DFT results

A neutral Ti vacancy in tetragonal BaTiO3 (P4mm) (40-atom cell, from the pure elements) was studied in optB86b-vdW (remark: doubtful: it includes the strain energy of another functional's geometry), where its formation energy equals 14.56 eV.
rock-salt AlAs (Fm-3m) was studied in DFT-LDA (remark: doubtful), where its density of states within about 0.4 eV of the Fermi level equals 0.344 states/eV per atom.
Within DFT (PBE), ordered Ta0.5Nb0.5ReSi4 (P-1, #2) is found to have a volume of 13.9 Å³ per atom.
The (11-20) surface of Al2NP (P3m1) (5.2 Å film) was studied in DFT (PBEsol), where its electron affinity equals 4.01 eV.